Simulation summary

r2SCAN, with a whole hole gives K2Na3SiP3 in Pnma, no. 62 (element: P, hole: whole) a first inflection of the P K edge with a whole hole of 2141.8 eV, a first peak of the P K edge with a whole hole of 2143.1 eV, a cross-section at the first peak of the P K edge with a whole hole of 0.096 Mb and a tallest peak of the P K edge with a whole hole of 2147.3 eV.
r2SCAN, with a whole hole predicts that RbH3P2O6 in P-1, no. 2 (element: P, hole: whole) has a first inflection of the P K edge with a whole hole of 2149.8 eV, a first peak of the P K edge with a whole hole of 2150.5 eV, a cross-section at the first peak of the P K edge with a whole hole of 0.560 Mb and a tallest peak of the P K edge with a whole hole of 2150.5 eV.